Formula, Space group, System, measured, Theory, Work function [eV]
ScHf₃Zr₂, P6̄2m, (101̄3) surface plane, -, r2SCAN, 3.56
Ti₃Bi, Cmcm, (010) surface plane, -, r2SCAN, 3.93
Mg2Pd5Sn, Pbam, (201) surface, -, r2SCAN, 4.46
Hf₂Zr₂N₃, C2/m, (201) surface plane, -, r2SCAN, 3.41
LaPd₂Al₂, P4/nmm, (201) surface plane, -, r2SCAN, 3.57
Tc₈Rh, I4/mmm, (301) surface plane, -, r2SCAN, 4.80
Ca2Ni2Cu, Immm, "(013) surface, no spin", -, r2SCAN+rVV10, 3.28
HfRe, Pm3̄m, (211) surface plane, -, r2SCAN, 3.97
HfZn, Pm-3m, (210) surface, -, r2SCAN+rVV10, 4.14
A15 Mo₃Ir, -, (111) surface plane, -, PBEsol, 4.37
V₃Fe, Pm3̄n, "(221) surface plane, NM calculation", -, PBEsol, 4.00
Ta2Te3, C2/m, (20-1) surface, -, r2SCAN+rVV10, 4.82
ThCr2Si2-type SrPd₂Sb₂, -, (103) surface plane, -, r2SCAN, 3.87
Ti₃Sn, Pm3̄n, (221) surface plane, -, r2SCAN, 3.70
Y₃Cu₂Al₇, R3̄m, (0001) surface plane, -, r2SCAN, 3.14
GeAsTe₃, P2₁/m, (101̄) surface plane, -, r2SCAN+rVV10, 4.92
Sc₂NiAs, P2₁/m, (111) surface plane, -, r2SCAN+rVV10, 3.68
TiGaAl₂, P4/mmm, (212) surface plane, -, r2SCAN, 4.24
MnCo₈, I4/mmm, (301) surface plane, -, r2SCAN, 4.87
YTaN2, Pnma, (102) surface, -, r2SCAN, 2.50
Y6RuSe5, C2/m, (131) surface, -, r2SCAN, 2.93
NbMo₃, Fm3̄m, (311) surface plane, -, r2SCAN+rVV10, 3.88
Zr₂GeTe, P6₃/mmc, (101̄0) surface plane, -, r2SCAN, 3.95
Mo2Be, I4/mcm, (112) surface, -, r2SCAN, 4.33
Ti4MoTe4, I4/m, (110) surface, -, r2SCAN+rVV10, 3.81
C14 MgCo₂, P6₃/mmc, (101̄2) surface plane, -, r2SCAN, 3.78
Sc₂Ni₄Ga₃, R3̄m, (112̄0) surface plane, -, r2SCAN, 3.93
V4SiN3, Cmcm, (010) surface, -, r2SCAN, 3.71
zinc-blende GaBi, -, (100) surface plane, -, r2SCAN+rVV10, 4.30
VO2(B), C2/m, (001) surface, VO2 (P21/c): work function = 4.81 eV, r2SCAN, 5.08
NbPd7, I4/mmm, (114) surface, -, r2SCAN, 4.98
Sc₅GeSe₅, C2/m, (010) surface plane, -, r2SCAN+rVV10, 3.86